DFT results

When the (100) surface of orthorhombic SrCu2O3 (Cmmm) (5.9 Å thick film) is calculated with DFT-LDA, the density of states within about 0.2 eV of the Fermi level is 0.720 states/eV per atom. We ran AM05 on ZnTiIr2 (Fm-3m) and found that its density of states within about 0.4 eV of the Fermi level is 0.137 states/eV per atom. When the Bi_{In}^× defect (site 1 of 2) in monoclinic InAlAsBi (Pm) (32-atom supercell, referenced to the pure elements) is calculated with DFT (PBE), the formation energy is 0.78 eV. When Ir2RhAl3 (P-3m1) is calculated with DFT (PBEsol) (remark: doubtful: it includes the strain energy of another functional's geometry), the formation energy is -0.96 eV per atom. When orthorhombic Cd3ZnTe2S2 (Cmm2) is calculated with DFT (PBEsol), the bulk modulus is 53 GPa. We ran DFT (PBE) on monoclinic Li4AsVO6 (C2) and found that its lattice constant a is 5.149 Å, its lattice constant b is 8.900 Å, its lattice constant c is 5.094 Å, its density is 3.778 g/cm³, its mean distance to the nearest neighbour is 1.992 Å and its mean distance from As to its 6 nearest neighbours is 2.042 Å. When Cu2O (Pn-3m) is calculated with MACE-MPA-0 (machine-learned potential), the longitudinal speed of sound in a polycrystal is 4.589 km/s, the transverse speed of sound in a polycrystal is 1.197 km/s and the elastic Debye temperature is 172.2 K. In the lab, it shows a longitudinal speed of sound of 4.5 km/s (single crystal) and a Debye temperature of 182 K (298 K, from Debye-Waller factor, using heavy-atom mass only, X-ray diffraction). We ran DFT (PBEsol) on the (100) surface of β-strontium disilicide (I41/amd) (4.4 Å thick film) and found that its mean distance to the nearest neighbour is 2.559 Å, its distance between the film's outermost nuclei is 2.768 Å and its shortest distance between two atoms is 2.312 Å. We ran DFT (PBEsol) on the (11-20) surface of Na5Cl4Br (R-3m) (8.0 Å film) and found that its surface energy is 0.33 J/m². We ran DFT (PBEsol) on the (11-20) surface of RuIr (P-6m2) (5.4 Å film) and found that its work function is 4.81 eV. When the (100) surface of tetragonal Fe2CoNi (I4/mmm) (3.6 Å thick film) is calculated with DFT (PBE), the work function is 4.60 eV. When tetragonal CsKH2F4 (I422) is calculated with r2SCAN meta-GGA, the volume is 16.3 Å³ per atom.